Computed values

r2SCAN + transition-state theory with a kT/h prefactor run on Si dangling bond back-bonded to three C atoms near the interface of SiO₂ on the polar (0001) and (000-1) faces of 4H-SiC, 0.8 Å into the 4H-SiC from interface 1, the Si face, (0001), of 4H-SiC against SiO2, total charge 0, reaction: Si-H + HF → Si-F + H2 (remark: one path at one site in one model; not checked against measurements) finished: log10(kf/s⁻¹) with zero-point energy correction at 125 °C = -2.3, log10(kf/s⁻¹) with zero-point energy correction at 400 °C = 4.1, log10(k_rev/s⁻¹) with zero-point energy correction at 125 °C = -12.5, log10(k_rev/s⁻¹) with zero-point energy correction at 400 °C = -1.9
r²SCAN run on (Be, Si)-codoped w-AlN with Be on 25% and Si on 25% of cation sites, zero external stress, random alloy modelled by one Al₂₄Be₁₂Si₁₂N₄₈ SQS (remark: the same calculation in r2SCAN+rVV10 missed its lab check) finished: piezoelectric coupling coefficient kt^2 = 2.8 %
HSE06-D3(BJ)//r2SCAN+rVV10 with a ωB97M-V cluster correction run on SiO₂ (amorphous, Si-CH₃ coverage 4.1 nm⁻²), etch step (*O)3Si(CH3) + H2O(g) → (*O)2Si(CH3)(OH) + *OH (H2O breaking the Si-O back bond), at the Si atom initially coordinated to three O at 1.61, 1.64 and 1.66 Å and one C at 1.84 Å, breaking the 1.66 Å bond, 1.45 nm² supercell (remark: not checked against measurements; may include the release of crowding strain; one patch of a glass that a learned potential made; one site of one small amorphous model) finished: energy change on forming the product from the separated reactants = -1.04 eV
DD-PBE0 run on Cl_O defect in a-Ga-Zn-O (Ga/Zn = 1/5), site-averaged, EF at the CBM, relative to ½Cl₂ and ½O₂ (remark: a learned potential made the glass; not checked against measurements; some of its traps are shallow in r2SCAN, and may ionise in a larger cell) finished: energy of formation for charge state -1 = 1.97 eV
r²SCAN run on the Σ41 (443)[1-10] symmetric tilt grain boundary in fcc Cu (remark: a lower structure may exist; may depend on the cell's size) finished: r_void,max (void center to nearest nucleus) = 1.98 Å
a collision-limit estimate on r2SCAN-D4//PBE0-D3(BJ) run on gas-phase reaction In(OEt) → In + OEt (remark: not checked against measurements; spin-orbit coupling is treated only roughly) finished: log10 of an upper bound on the high-pressure rate constant in s⁻¹ at 200 °C = -18.8, log10 of an upper bound on the high-pressure rate constant in s⁻¹ at 300 °C = -12.6, log10 of an upper bound on the high-pressure rate constant in s⁻¹ at 400 °C = -8.2
r²SCAN run on tetragonal (P42/nmc) ZrO₂:Ca with Ca at a cation-site fraction of 6.25% and compensating V_O at an O-site fraction of 3.12%, zero external stress, random alloy modelled by one Zr₃₀Ca₂O₆₂ SQS (remark: not checked against measurements; the tetragonal cell is distorted, and is tetragonal only on average; the cell is held, and may deform if free) finished: direction-averaged optical permittivity = 4.93
ωB97M-V//ωB97X-D3(BJ) run on the gas-phase dissociative ionization e⁻ + MoO2(acac) → MoO2⁺ + acac + 2 e⁻, acac: acetylacetonato (remark: not checked against measurements) finished: thermochemical onset at 0 K = 13.85 eV
transition-state theory on RPBE//r2SCAN+rVV10 run on clean GaP(001)-2×4 with mixed dimers, reaction PH3(g) → PH2* + H* (dissociative adsorption; PH2 goes to the Ga atom and H to the P atom) at the two atoms of one dimer (bare Ga and bare P), 2.36 nm² cell (remark: r2SCAN+rVV10 missed its lab check on barriers) finished: decadic logarithm of the rate per available site in 1/s, from the gas phase over the barrier, at 1 Torr and 400 °C = -2.4, decadic logarithm of the rate per available site in 1/s, from the gas phase over the barrier, at 1 Torr and 550 °C = -1.4, decadic logarithm of the rate per available site in 1/s, from the gas phase over the barrier, at 1 Torr and 700 °C = -0.7, log10 k (s⁻¹) for barrier crossing from the adsorbed state, 400 °C = 6.0, log10 k (s⁻¹) for barrier crossing from the adsorbed state, 550 °C = 7.2
RPBE-D3//r2SCAN+rVV10 run on B₂H₆ on Si(100)(2×1) with a single NH₂ and a single H on each dimer, the NH₂ groups aligned on one side of the row, molecularly adsorbed at 0.85 per nm² (remark: not checked against measurements) finished: adsorbate binding energy Eb (more negative = stronger binding) = -0.25 eV
r2SCAN+rVV10 run on otherwise clean Ge₀.₈₇₅Sn₀.₁₂₅(001)-(2×1) coherently strained to Ge (−1.9% strain), reaction H* + H* → H2(g) (recombinative desorption) at the two atoms of one dimer (Ge-H and Ge-H), 2.56 nm² surface cell (remark: one random arrangement of the alloy; other bonds change too; the surface rearranged as it relaxed) finished: zero-point correction to the activation barrier = -0.11 eV, difference in zero-point energy between the separated products and the reactant state (products minus reactant) = -0.13 eV
HSE06 on r2SCAN+rVV10 geometries run on 1L MoSSe (S-Mo-Se, S side down) on 1L WSe₂ in the AbA BcB configuration, bottom-up stacking notation, uppercase anions, strained into a commensurate 1×1 cell (remark: not checked against measurements) finished: computed band gap = 1.0 eV